Computed values

LaNi2BiSb in P4/nmm was studied in MACE-MPA-0 (machine-learned potential), where its formation energy from the elements equals -0.58 eV/atom.
IrNiCuAl in F-43m was studied in PET-OMat-S (machine-learned potential) (remark: without LO-TO splitting), where its highest-frequency Γ mode without LO–TO splitting equals 310 cm^-1.
Rb2Li4Ac2BiSb3 in Cm was studied in PBEsol (remark: doubtful), where its static dielectric constant κ equals 19.5.
Within HSE06, a TiVO4(010) slab in Imm2 (film thickness 5.6 Å) is found to have a calculated bandgap energy of 1.83 eV.